Computed values

- orthorhombic LiBSTe [#25], neutral vacant B site, 32-site supercell: PBEsol density of states within about 0.4 eV of the Fermi level 0.140 states/eV per atom
- trigonal Au2CuSn3 [#164]: r2SCAN density of states within about 0.4 eV of the Fermi level 0.314 states/eV per atom
- tetragonal YNi2Si2 [#139], substitutional Al impurity at the Si site, substitution level 1/10: MS2 density of states within about 0.4 eV of the Fermi level 0.607 states/eV per atom
- tetragonal CoAg [#123]: WC density of states within about 0.4 eV of the Fermi level 1.189 states/eV per atom, spin polarisation near the Fermi level -76.32 %, largest spin moment on one atom 1.829 μB